Relaxed structures from a DFT study of Si on Zr's site next to Si on Zr's site in ZrO2 (P21/c)

They can include metastable forms, forms that only their symmetry keeps from distorting, and reference structures, such as a clean host or a free molecule. Many lattices were held, and may come from another functional. Learned potentials proposed many of the starting structures, and made any amorphous part.

A supercell with the defect (96 O, 2 Si and 46 Zr atoms, charge +1, net moment 1 μB), relaxed in HSE06:
144
Lattice="-4.2917 -10.4497 -5.2508 4.2917 -10.4497 5.2508 -11.1685 5.2249 5.2802" pbc="T T T"
Zr -3.367 -10.134 -3.705
O -4.968 -9.11 -2.67
O -4.515 -11.799 -2.476
O -4.485 -6.574 -2.479
O -7.773 -9.537 -1.855
O -2.622 -4.314 -1.86
O -2.615 -14.769 -1.846
O -2.587 -9.485 -1.843
Zr -6.069 -10.676 -1.505
Zr -6.076 -5.474 -1.531
Zr -3.809 -13.283 -1.098
Zr -8.981 -8.062 -1.098
Zr -3.848 -8.063 -1.055
O -2.079 -17.442 -0.829
O -7.276 -12.156 -0.769
O -2.098 -12.141 -0.774
O -12.452 -6.908 -0.751
O -7.279 -6.929 -0.758
O -2.133 -6.916 -0.719
O -0.224 -3.976 -0.198
O -5.356 -14.431 -0.13
O -0.157 -14.363 -0.122
O -10.553 -9.177 -0.128
O -5.384 -9.198 -0.079
O -0.216 -9.186 -0.112
O -5.39 -3.976 -0.129
O -10.507 -3.927 -0.117
O -0.121 -19.508 0.048
O -4.93 -11.736 0.143
O -10.097 -6.484 0.139
O -4.952 -6.522 0.184
O -3.024 -13.967 0.785
O -8.205 -8.754 0.774
O -3.016 -8.774 0.799
O -13.23 -3.557 0.785
O -8.198 -3.506 0.808
O -3.048 -3.543 0.751
Zr -1.284 -18.101 1.097
Zr -6.503 -12.85 1.109
Zr -1.337 -12.838 1.102
Zr -11.667 -7.597 1.117
Zr -6.53 -7.623 1.141
Zr -1.326 -7.636 1.141
Zr -11.628 -2.36 1.099
Zr -6.522 -2.362 1.127
Zr -1.38 -2.415 1.14
Zr 0.951 -10.267 1.445
Zr -4.227 -15.462 1.53
Zr 0.96 -15.421 1.502
Zr -9.427 -10.234 1.525
Zr -4.25 -10.234 1.547
Zr -9.398 -4.994 1.543
Zr -4.266 -5.002 1.55
Zr 0.924 -5.001 1.504
Zr -4.255 0.219 1.529
O -2.544 -16.59 1.838
O -7.733 -0.863 1.838
O -2.567 -0.941 1.847
O -7.713 -11.374 1.851
O -2.519 -11.346 1.858
O -7.716 -6.153 1.905
O -2.563 -6.168 1.874
O -12.834 -6.114 1.892
O -5.804 -14.337 2.498
O -0.653 -14.342 2.491
O -10.987 -9.084 2.512
O -5.796 -9.098 2.531
O -0.467 -9.139 2.53
O -5.814 -3.87 2.502
O -0.657 -3.893 2.473
O -10.926 -3.829 2.53
O -5.83 1.352 2.499
O -5.373 -17.007 2.742
O -0.176 -11.817 2.739
O -5.368 -11.788 2.763
O -10.517 -11.71 2.788
O -0.219 -6.586 2.769
O -10.493 -6.547 2.779
O -5.393 -1.322 2.755
O -10.541 -1.235 2.79
O -5.385 -6.535 2.882
O 1.97 -9.905 3.296
O -3.472 -14.763 3.409
O -8.582 -14.73 3.407
O -8.635 -9.52 3.369
O -3.444 -9.504 3.413
O -3.446 -4.281 3.373
O -8.727 0.929 3.408
O -8.641 -4.347 3.458
Zr -6.932 -15.884 3.743
Zr -6.966 -10.674 3.728
Zr -1.758 -10.684 3.737
Zr -1.775 -5.455 3.726
Zr -12.077 -5.438 3.744
Zr -6.976 -0.202 3.715
Zr -12.064 -10.658 3.756
Zr -6.969 -5.464 3.815
Zr -12.154 -0.267 3.798
Zr 0.415 -13.33 4.138
Zr -9.826 -8.064 4.143
Zr -4.684 -2.839 4.139
Zr -9.865 -13.314 4.179
Zr -4.673 -13.278 4.15
Zr -4.686 -8.066 4.182
Zr 0.512 -8.058 4.187
Zr -9.834 -2.809 4.168
Zr -9.875 2.46 4.173
O 2.251 -12.233 4.408
O -2.962 -12.15 4.471
O -8.156 -12.116 4.502
O -3.033 -6.863 4.532
O -8.143 -1.701 4.462
O -8.064 -7.042 4.574
O -1.08 -9.19 5.119
O -6.383 -9.078 5.132
O -6.207 -4.004 5.106
O -10.957 -11.656 5.411
O -0.624 -11.736 5.373
O -5.797 -11.643 5.379
O -0.612 -6.554 5.358
O -10.906 -6.497 5.392
O -10.95 -1.303 5.429
O -5.804 -1.283 5.378
O -10.823 3.842 5.619
O -6.022 -6.626 5.724
O -8.879 -8.782 6.01
O -3.901 -8.776 5.998
O 1.274 -8.784 5.994
O -9.017 -3.574 6.038
O -3.885 -3.576 6.003
O -9.067 1.699 6.033
Si -7.407 -7.795 6.083
Zr -2.223 -7.6 6.37
Zr -7.339 -2.366 6.382
Zr -5.174 -10.128 6.789
Zr -5.134 -4.949 6.822
O -8.386 -6.505 7.041
O -8.566 -0.91 7.117
O -8.571 -11.371 7.151
O -3.484 -6.201 7.17
O -6.641 -8.61 7.52
O -6.529 -3.716 7.682
Si -8.216 -5.997 8.608
O -6.582 -6.157 8.789
